Simulation summary

Q: What does DFT-HSE06 give for the (010) surface of Ag2HgGeSeTe3 in Cm (4.4 Å film)?
A: The EA is 3.7 eV.

Q: What does mBEEF give for the LiBaBi(112̄0) surface in P6₃/mmc, no. 194 (film 12.4 angstroms in thickness)?
A: The EA is 2.8 eV.

Q: What does DFT-PBEsol give for the BaCaHgBi₂(010) surface in Cmc2₁, no. 36 (film 9.3 angstroms in thickness)?
A: The EA is 2.2 eV.

Q: What does DFT-HSE06 give for the SiSn(001) surface in Fmmm, no. 69 (slab thickness 21.9 Å, H-passivated) (remark: doubtful)?
A: The EA is 4.0 eV.

Task: estimate the BEEF-vdW result for the germanium disulfide(100) surface in Fdd2, no. 43 (film 11.9 angstroms in thickness) (remark: doubtful: the cells may differ in a second way, such as a distortion that only some of them made, so their differences needn't come from the stated change).
Answer: EA 4.7 eV

Q: What does TASK give for the K₂HgCl₄(010) surface in C2/m, no. 12 (film 6.2 angstroms in thickness)?
A: The EA is 2.8 eV.

Task: estimate the DFT-PBEsol result for the La₂OS₂(010) surface in Cmc2₁, no. 36 (film 22.9 angstroms in thickness).
Answer: EA 2.9 eV

Task: estimate the optB88-vdW result for the (010) surface of ZnSiO3 in Pnc2 (10.8 Å film).
Answer: EA 3.8 eV

Q: What does mTASK give for tellurium on the chlorine site (Te_Cl) in a sheet of scandium oxychloride (substituted fraction x = 1/8) (remark: doubtful)?
A: The EA is 4.9 eV.

Q: What does DFT-HSE06 give for the orthorhombic beryllium silicon nitride(100) surface (film 10.0 angstroms in thickness)?
A: The EA is 2.7 eV.

Q: What does DFT (LDA) give for a two-dimensional structure of SrH₂S₂ in P3̄m1, no. 164 (4L)?
A: The EA is 1.9 eV.

Task: estimate the HSE12s result for a (010) surface slab of Ba₃In₂Bi₄ (≈7-Å-thick layer, indices in the ordered crystal's lattice basis) (remark: doubtful: this k-mesh is coarse for a metal).
Answer: EA 3.1 eV

Q: What does MS1 give for the SnTiO₃(010) surface in P2₁/m, no. 11 (film 3.7 angstroms in thickness)?
A: The EA is 3.0 eV.

Q: What does DFT-r2SCAN give for the MgLuAlO₄(112̄0) surface in R3m, no. 160 (film 5.0 angstroms in thickness)?
A: The EA is 1.8 eV.

Task: estimate the DFT (LDA) result for sulfur on the tellurium site (S_Te) in a sheet of Zr₃Se₄Te₂ (10% S substitution).
Answer: EA 5.3 eV

Q: What does DFT-HSE06 give for the SrMgZn₂F₈(010) surface in Cmmm, no. 65 (film 10.6 angstroms in thickness)?
A: The EA is 2.4 eV.

Task: estimate the HSE06+D3 result for a two-dimensional structure of SnZrBr₆ in C2/m, no. 12 (1 monolayer).
Answer: EA 4.1 eV

Task: estimate the DFT-r2SCAN result for the BiTeS(001) surface in C2/m, no. 12 (film 22.5 angstroms in thickness).
Answer: EA 4.3 eV

Q: What does DFT-HSE06 give for the Cd₂STe(112̄0) surface in R3m, no. 160 (film 8.7 angstroms in thickness)?
A: The EA is 3.8 eV.

Task: estimate the TASK result for the (11-20) surface of RbMgIrCl6 in P312 (9.4 Å film).
Answer: EA 4.8 eV

Q: What does rev-vdW-DF2 give for a sheet of PbSnTe2 in Amm2 (3 layers) (remark: doubtful)?
A: The EA is 3.6 eV.

Q: What does r²SCAN+rVV10 give for the AgCoF₄(010) surface in Cmmm, no. 65 (film 10.9 angstroms in thickness) (remark: not the ground state)?
A: The EA is 6.8 eV.

Task: estimate the DFT-r2SCAN result for the europium(II) iodide(010) surface in Pbca, no. 61 (film 14.8 angstroms in thickness).
Answer: EA 3.1 eV

Task: estimate the DFT-PBEsol result for the Sr₄SSe₃(110) surface in P2/c, no. 13 (film 11.0 angstroms in thickness).
Answer: EA 2.4 eV